Task: estimate the DFT-HSE06 result for Sr3AlSb3 (space group Cmce, No. 64).
Answer: calculated E_g^dir 1.05 eV
When Sr3AlSb3 (Cmce) is measured, the band gap is 0.7 eV.

Q: What does DFT-r2SCAN give for Na4BaTi2Si10B2O30 (space group P-1, No. 2)?
A: The incompressibility is 81 GPa.

Q: What does DFT-r2SCAN give for Sr2PdAl2 (space group Immm, No. 71)?
A: The volume per atom is 26 Å³/atom.

Q: What does r2SCAN+U give for Ti2GeO6 (space group Ibam, No. 72)?
A: The magnetization M is 0.0 μB per atom.

Task: estimate the DFT-r2SCAN result for Ir3Ge (space group I4/mcm).
Answer: density 18.88 g/cm^3, energy relative to competing phases 70 meV atom⁻¹, E_coh 6.39 eV per atom and total DOS at the Fermi energy 0.58 per eV per atom

Q: What does r2SCAN+rVV10 give for the (11-1) pentavanadium octasulfide surface (space group C2/m, No. 12)?
A: The electron affinity E_ea calculated with a semilocal XC functional is 5.33 eV and the ionisation energy I at the semilocal level is 5.48 eV.

Q: What does DFT-HSE06 give for AgHC2O2 (space group P2_1/c, No. 14)?
A: The calculated E_g^dir is 3.12 eV and the calculated band-gap energy (incl. SOC) is 3.03 eV.

Q: What does DFT-HSE06 give for Li4Zr3O8 (space group P2/c, No. 13)?
A: The calculated E_gap is 5.4 eV.

Q: What does DFT-r2SCAN give for the (001) Pd4Se surface (space group P-42_1c, No. 114)?
A: The surface energy is 1.2 J/m^2.

Task: estimate the DFT-r2SCAN result for cerium hexaboride (space group Pm-3m, No. 221).
Answer: calculated E_gap 0.0 eV

Task: estimate the DFT-r2SCAN result for chalcopyrite CuBSe2 (space group I-42d).
Answer: density 5.71 g/cm^3, energy relative to competing phases 42 meV atom⁻¹ and E_coh 3.97 eV per atom

Task: estimate the DFT-r2SCAN result for MgPdAl (space group Imma, No. 74).
Answer: incompressibility 109 GPa

Task: estimate the DFT-r2SCAN result for TiCrAs (space group P-62m, No. 189).
Answer: density 6.49 g/cm^3, energy relative to competing phases 80 meV atom⁻¹, E_coh 4.29 eV per atom and total DOS at the Fermi energy 0.67 per eV per atom

Q: What does r2SCAN+U+rVV10 give for V2O2(OH)3 (space group Cm, No. 8)?
A: The incompressibility is 98 GPa.

Task: estimate the r2SCAN+rVV10 result for the (0001) zirconium tin carbide MAX phase surface.
Answer: surface energy 2.1 J/m^2

Task: estimate the the study of doping limits (r2SCAN, against HSE06's band edges) result for Zn3P2S8 (space group P-4n2, No. 118).
Answer: depth of the n-type pinning level below the bottom of the conduction band 1.67 eV and p-type doping limit relative to the valence band maximum 0.64 eV